* Pca2_1 Hf0.5Zr0.5O2 (101) slab in vacuum (8 cation layers), +1.5% in-plane biaxial strain, no adsorbates, polar axis along [001], Hf and Zr on alternating planes: r²SCAN+rVV10 (remark: not checked against measurements; includes the effect of the field from its faces' net charge; it may have no barrier to the lower form; only metastable) excess stress per surface in the direction of the 5.11 Å cell edge (positive values tensile) -3.93 N/m, surface excess stress per side of the slab, at right angles to the 5.11 Å cell axis (negative if compressive) -0.48 N/m, magnitude of the excess shear stress per face along the 5.11 Å cell edge 0.28 N/m